Calculated properties

PBE0 predicts that layered LiCrO2 [R-3m, No. 166] (antiferromagnetic order between adjacent (10-11) planes) has a calculated band gap of 5.51 eV.

PET-OMat-S (machine-learned potential) predicts that TaMnCoRh [I-4m2, No. 119] (remark: doubtful: it relaxed to a cell whose proportions differ from the given one's by over 8%) has a formation energy of -0.24 eV per atom.

MACE-MPA-0 (machine-learned potential) predicts that VMn2GaO6 [R3] has a volume of 10.8 Å³ per atom.

DFT (PBEsol) gives VFeIrNi [Pmmm, No. 47] (biaxial ε_∥ = -0.5%, (001) plane) (remark: doubtful) a lattice constant a of 3.574 Å, a lattice constant b of 3.628 Å, a lattice constant c of 3.666 Å, a density of 12.49 g/cm³, a mean distance to the nearest neighbour of 2.546 Å and a shortest distance from V to its first shell of neighbours of 2.546 Å.

mTASK gives Ca2PdPtAu2Al4 [Amm2, No. 38] a density of states within about 0.2 eV of the Fermi level of 0.415 states/eV per atom.

DFT (PBEsol) gives FeCo2Al3 [I4/mmm, No. 139] an elastic constant C44 of 152.4 GPa, a Poisson's ratio (Hill average) of 0.227, a longitudinal speed of sound in a polycrystal of 7.682 km/s, a transverse speed of sound in a polycrystal of 4.568 km/s and an elastic Debye temperature of 671.1 K.

DFT (r2SCAN) predicts that Ir2PtGa3 [P4/mmm] has a density of states within about 0.2 eV of the Fermi level of 0.498 states/eV per atom.

rVV10 predicts that C46H26Br6N8O12 [P-1, No. 2] (at p = 1.5 GPa) has a lattice constant a of 9.879 Å, a lattice constant b of 9.564 Å, a lattice constant c of 11.88 Å, a density of 2.208 g/cm³, a mean distance to the nearest neighbour of 1.222 Å and a shortest distance from C to its first shell of neighbours of 1.083 Å.